With r2SCAN+rVV10, we obtain for the (001) surface of Ca2HgZn2Se5 (I-4m2) (remark: may be polar) a surface formation energy of 1.44 J/m².
Calculations on the (01$\bar{1}$2) face of Rh$_3$Sm$_2$Zn (R$\bar{3}$m, rhombohedral) with r2SCAN yield a surface formation energy of 1.52 J/m².
With r2SCAN, we obtain for the (1 1 0) face of LuO$_8$ScTa$_2$ (P2, monoclinic) a surface formation energy of 1.37 J/m².
Calculations on the (1 0 1) face of CuHoS$_2$ (Pnma, orthorhombic) with r2SCAN yield a surface formation energy of 0.56 J/m².
Calculations on the (130) surface of BaBiO2Cl (Cmcm) with r2SCAN+rVV10 yield a surface formation energy of 0.51 J/m².
With r2SCAN+rVV10, we obtain for the (111) surface of Na3Y(CO3)3 (Ama2) (remark: may be polar) a surface formation energy of 0.82 J/m².
With r2SCAN, we obtain for the (1 0 $\bar{4}$) face of Cu$_2$OSc$_6$ (P2$_1$/c, monoclinic) a surface formation energy of 1.57 J/m².
Calculations on the (1 2 0) face of Bi$_{17}$CrO$_{36}$Y$_6$ (P1, triclinic) with r2SCAN (remark: perhaps lowered by a distortion) yield a surface formation energy of 0.48 J/m².
Calculations on the (0 1 1) face of O$_3$YZr (C2, monoclinic) with r2SCAN (remark: may be polar) yield a surface formation energy of 0.98 J/m².
With r2SCAN, we obtain for the (110) surface of Zn4Se3S (P-43m) a surface formation energy of 0.45 J/m².
With r2SCAN, we obtain for the (21$\bar{3}$1) face of BCo$_4$U (P6/mmm, hexagonal) a surface formation energy of 2.44 J/m².
With r2SCAN, we obtain for the (10-1) surface of Ag4In3Sb(SeO4)8 (C2/m) a surface formation energy of 0.33 J/m².
With r2SCAN+U, we obtain for the (21-31) surface of In3VO6 (R-3) (remark: may be polar) a surface formation energy of 1.23 J/m².
Calculations on the (001) surface of Ba16PrAg8Sc7O32 (I4/mmm) with r2SCAN yield a surface formation energy of 1.16 J/m².
With r2SCAN, we obtain for the (2 1 0) face of CdNTm$_3$ (Pm$\bar{3}$m, cubic) a surface formation energy of 1.54 J/m².
With PBEsol, we obtain for the (10$\bar{1}$2) face of LiPdSb (P6$_3$/mmc, hexagonal) a surface formation energy of 0.61 J/m².
With r2SCAN+rVV10, we obtain for the (1 1 2) face of Ca$_5$Pt$_3$ (I4/mcm, tetragonal) (remark: perhaps lowered by a distortion) a surface formation energy of 0.86 J/m².
With r2SCAN, we obtain for the (1 0 0) face of Na$_2$O$_6$TiU (P2$_1$/c, monoclinic) a surface formation energy of 0.94 J/m².
Calculations on the (211) surface of In2Ti2O7 (Fd-3m) with r2SCAN (remark: perhaps lowered by a distortion) yield a surface formation energy of 0.96 J/m².
With r2SCAN, we obtain for the (1 1 0) face of Hf$_5$Zn$_3$ (P4/mmm, tetragonal) a surface formation energy of 2.01 J/m².
Calculations on the (110) surface of pyrochlore Sc2Si2O7 (Fd-3m) with r2SCAN (remark: may be polar) yield a surface formation energy of 1.87 J/m².
Calculations on the (111) surface of NbPt (Pmma) with r2SCAN yield a surface formation energy of 2.24 J/m².
With r2SCAN, we obtain for the (0 2 1) face of Si$_6$TcTi$_2$ (C222, orthorhombic) a surface formation energy of 1.87 J/m².
With r2SCAN, we obtain for the (111) surface of Sm3Au3Sb4 (I-43d) a surface formation energy of 0.99 J/m².
With r2SCAN, we obtain for the (0001) surface of Pt3Cu2 (R-3m) a surface formation energy of 1.09 J/m².
With r2SCAN, we obtain for the (2 0 1) face of Si$_{10}$TaV$_2$W$_2$ (C2, monoclinic) a surface formation energy of 2.23 J/m².
With r2SCAN, we obtain for the (21$\bar{3}$1) face of GeHf$_2$ (P$\bar{6}$2m, hexagonal) a surface formation energy of 2.11 J/m².
With r2SCAN+rVV10, we obtain for the (2 2 1) face of AgCl$_6$ErRb$_2$ (Fm$\bar{3}$m, cubic) a surface formation energy of 0.35 J/m².
Calculations on the (1 1 0) face of Nb$_2$O$_6$Ta (P4$_2$/mnm, tetragonal) with r2SCAN yield a surface formation energy of 1.16 J/m².
Calculations on the (10$\bar{1}$1) face of alpha-gallium(III) arsenate with r2SCAN yield a surface formation energy of 0.95 J/m².
Calculations on the (2 2 1) face of CaIn (Pm$\bar{3}$m, cubic) with r2SCAN+rVV10 (remark: perhaps lowered by a distortion) yield a surface formation energy of 0.91 J/m².
With r2SCAN+rVV10, we obtain for the (0001) face of GeSbTe$_3$ (R3m, rhombohedral) a surface formation energy of 0.19 J/m².